Calculated properties

[ωB97X-D3(BJ)] gaseous Mo(SiF3)F4: dipole moment = 0.63 D
[HSE06] antiferrodistortive SrTiO3, substitutional Mg impurity at the Ti site adjacent to an O vacancy, charge +1, spin 1/2, on the O site with 4 Sr and 2 Ti at a mean 2.49 Å, about C1 symmetry, nucleus: O with 2 Ti at 1.93 to 2.02 Å and 3 Sr at 2.65 to 2.85 Å, 2.85 Å from the atom with the most spin (remark: this charge is never the stable one; some of the distortion may be the host's own): net p spin on the atom (in its PAW sphere) = 0.029 electrons
[HSE06 on r²SCAN geometries] a-InGaO (In:Ga = 3:1), O atom (bonded to 2 In and 1 Ga at 1.80 to 2.30 Å), defect-free, quenched sample 5 (remark: such values missed their lab check; a learned potential made the glass): quadrupole coupling C_Q of ¹⁷O = 4.34 MHz
[ωB97M-V/SMD//B3LYP-D4] the second transition state in the aqueous cleavage of the Si-O bond of Si(OH)3-OSi(CH3)3 (a cluster model of a silylated oxide or low-k film) by H3PO4, 3 further explicit waters, etchant at 1 mol/L, associative path; at this point: H transfer: Si-O Wiberg bond order (bond to the leaving group) = 0.71, intrinsic atomic orbital charge on the central Si = 1.88 e, intrinsic atomic orbital charge on the leaving O = -1.01 e
[CCSD(T)//ωB97X-D3(BJ)] gaseous PCl2(NEt2), name: dichloro(diethylamino)phosphine (remark: not checked against measurements): vertical ionization energy = 9.17 eV, adiabatic electron affinity = 0.78 eV, anion vertical detachment energy = 3.07 eV
[RPBE//r²SCAN+rVV10] α-cristobalite SiO2(101) with a single-silanol surface concentration of 4.9 × 10¹⁴ cm⁻², reaction In-O-H* + SiMe3(NMe2) → In-O-SiMe3* + HNMe2 (next cycle's ligand exchange; following O-H* + InMe3 → O-InMe2* + CH4 and then O-InMe2* + H2O → O-InMe(OH)* + CH4 and then O-InMe(OH)* + H2O → O-In(OH)2* + CH4; the grafted In is bonded to one O and one OH of the surface), 1.63 nm² cell (remark: r2SCAN+rVV10 missed its lab check on barriers; a higher saddle may lie on the way; a lower path may exist; the saddle covers only a later part of the step; the starting surface has a lower form): activation barrier (from the adsorbed state) = 0.73 eV, transition-state energy (relative to the separated reactants) = 0.90 eV, overall barrier (largest rise from any state to a later one, desorption included) = 0.90 eV
[r²SCAN+rVV10] single GaSe sheet placed on a single polar sheet of CuBiP2Se6, √3×√3 on 1×1 cells, rotated by 30°, the polar layer strained to fit, the polar layer's dipole away from GaSe, which lies on its side without the Cu (remark: not checked against measurements): calculated band gap = 1.69 eV
[r²SCAN] α-Ga2O3 (R-3c) with F on 2.08% of the O sites (1.3×10²¹ cm⁻³), periodic array of neutral dopants, at the undoped r2SCAN lattice, no spin-orbit coupling (remark: the same calculation in HSE06 missed its lab check): optical effective mass (undoped host with as many electrons in rigid bands) = 0.438 m_e, unscreened plasma energy (undoped host with as many electrons in rigid bands) = 2.02 eV
[DD-PBE0] interstitial H in amorphous In-Si-O with an In/Si atomic ratio of 14/1, 152-atom sample no. 6 (remark: a learned potential made the glass; not checked against measurements): transition level below conduction band (+1/-1, between each charge's most stable site, counting only the hydride at -1) = -1.20 eV, transition level below conduction band (+1/-1, between each charge's most stable site) = -0.77 eV
[r²SCAN+rVV10//rev-vdW-DF2] reaction MoCp2Cl2* → MoCpCl2* + (Cp)* on Mo(110) precovered with 5.7 CH3 per nm², 1.75 nm² cell (remark: the same calculation in rev-vdW-DF2 missed its lab check on clean surfaces' barriers; any barrier to entering the layer is left out; no saddle, and the path may rise further): energy of the proposed path's top relative to the gas-phase reactant = -0.88 eV
[r²SCAN] SiC (space group P63mc), N substituting for C at the 90° C-core basal Shockley partial, 4H polytype, Burgers vector 1/3⟨1-100⟩, line along ⟨11-20⟩, glide plane (0001), core structure: glide set, with the single-period reconstruction, one defect per 12.3 Å of line: distance from N to its nearest atom (at the core, charge +1) = 1.82 Å, Löwdin charge of N (at the core, charge +1) = -0.89 e, distance of its best site from the core's centre (charge +1) = 2.7 Å, excess Voronoi volume of its best site in the clean core (charge +1) = -7.2 %
[r²SCAN + one-dimensional multiphonon theory with HSE06 coupling] zinc-blende SiGe, substitutional P impurity at the Si site adjacent to a Si vacancy, an ordered alloy, net spin 2 μB at charge -1 and 1 μB at charge -2 (remark: the same atoms are lower as another defect; the spin is unsure; from an extrapolated curve; such values missed their lab check badly, and real capture can be far faster): direct multiphonon capture cross-section at 300 K (electron capture at charge -1) = 3.7e-16 cm²